Calculations on La₄P₃Te (P6₃/mmc) with r²SCAN+rVV10 (remark: metallic, and in good metals electrons carry most of the heat) yield a Pugh ratio (K/G) of 1.76, a speed of longitudinal sound waves of 4.83 km s⁻¹, a transverse wave speed cT of 2.75 km s⁻¹, a Debye velocity of 3.05 km s⁻¹, a Debye temperature of 295 K and a minimum lattice thermal conductivity κ_min of 0.61 W/mK.